Task: estimate the HSE06+SOC result for the junction between GaAs$_{0.25}$P$_{0.75}$ and AlAs$_{0.6875}$P$_{0.3125}$, coherently strained to (110)-oriented GaAs.
Answer: conduction band step from the first layer to the second layer -0.159 eV, valence band step from the second layer to the first layer 0.438 eV, calculated bandgap of the first layer 1.70 eV and calculated bandgap of the second layer 1.98 eV

Q: What does HSE06+SOC give for the junction between GaP and Al$_{0.1875}$Ga$_{0.8125}$As$_{0.3125}$P$_{0.6875}$, coherently strained to (001)-oriented GaP?
A: The conduction band step from the first layer to the second layer is -0.106 eV, the valence band step from the second layer to the first layer is -0.153 eV, the calculated bandgap of the first layer is 2.22 eV and the calculated bandgap of the second layer is 1.96 eV.

Q: What does HSE06+SOC give for the junction between Al$_{0.9375}$Ga$_{0.0625}$As$_{0.3125}$P$_{0.6875}$ and Al$_{0.0625}$Ga$_{0.9375}$As, coherently strained to (001)-oriented GaAs?
A: The conduction band step from the first layer to the second layer is 0.227 eV, the valence band step from the second layer to the first layer is -0.730 eV, the calculated bandgap of the first layer is 1.88 eV and the calculated bandgap of the second layer is 1.37 eV.

Q: What does HSE06+SOC give for In0.6875Ga0.3125As0.4375P0.5625/In0.6875Al0.125Ga0.1875As0.1875P0.8125 on InP(001)?
A: The conduction band step from the first layer to the second layer is 0.239 eV, the valence band step from the second layer to the first layer is 0.161 eV, the calculated bandgap of the first layer is 0.994 eV and the calculated bandgap of the second layer is 1.39 eV.

Q: What does HSE06+SOC give for the junction between ZnO and Mg$_{0.0625}$Cd$_{0.1875}$Zn$_{0.75}$O, coherently strained to (0001)-oriented ZnO?
A: The conduction band step from the first layer to the second layer is -0.340 eV, the calculated bandgap of the first layer is 2.47 eV and the calculated bandgap of the second layer is 2.15 eV.

Task: estimate the HSE06+SOC result for Si0.46875Ge0.40625Sn0.125/Si0.03125Ge0.96875 on Ge(001).
Answer: conduction band step from the first layer to the second layer 0.119 eV, valence band step from the second layer to the first layer -0.176 eV, calculated bandgap of the first layer 0.790 eV and calculated bandgap of the second layer 0.733 eV

Q: What does HSE06+SOC give for GaN/Al0.375Ga0.625N on Al0.375Ga0.625N(0001)?
A: The conduction band step from the first layer to the second layer is 0.426 eV, the calculated bandgap of the first layer is 3.28 eV and the calculated bandgap of the second layer is 4.03 eV.

Task: estimate the HSE06+SOC result for the junction between Zn$_{0.75}$Mg$_{0.25}$Se and MgS, coherently strained to (001)-oriented GaAs.
Answer: conduction band step from the first layer to the second layer 0.518 eV, valence band step from the second layer to the first layer 1.47 eV, calculated bandgap of the first layer 2.54 eV and calculated bandgap of the second layer 4.53 eV

Task: estimate the HSE06+SOC result for InAs0.75P0.25/InAs0.375P0.625 on InAs0.75P0.25(001).
Answer: conduction band step from the first layer to the second layer 0.162 eV, valence band step from the second layer to the first layer 0.114 eV, calculated bandgap of the first layer 0.544 eV and calculated bandgap of the second layer 0.820 eV

Q: What does HSE06+SOC give for the junction between GaAs$_{0.875}$Sb$_{0.125}$ and In$_{0.125}$Al$_{0.25}$Ga$_{0.625}$As, coherently strained to (001)-oriented GaAs?
A: The conduction band step from the first layer to the second layer is 0.127 eV, the valence band step from the second layer to the first layer is 0.295 eV, the calculated bandgap of the first layer is 1.06 eV and the calculated bandgap of the second layer is 1.48 eV.

Q: What does HSE06+SOC give for the junction between AlP and GaP, coherently strained to (110)-oriented AlAs$_{0.6875}$P$_{0.3125}$?
A: The conduction band step from the first layer to the second layer is 0.413 eV, the valence band step from the second layer to the first layer is -0.583 eV, the calculated bandgap of the first layer is 2.10 eV and the calculated bandgap of the second layer is 1.93 eV.
As measured, the interface of AlP with GaP (zincblende) has a valence band offset of 0.55 eV (GaP's edge is the higher).

Task: estimate the HSE06+SOC result for the junction between CdSe and Hg$_{0.25}$Zn$_{0.3125}$Cd$_{0.4375}$Se$_{0.8125}$Te$_{0.1875}$, coherently strained to (001)-oriented Zn$_{0.125}$Cd$_{0.875}$Se.
Answer: conduction band step from the first layer to the second layer -0.0533 eV, valence band step from the second layer to the first layer -0.322 eV, calculated bandgap of the first layer 1.37 eV and calculated bandgap of the second layer 0.999 eV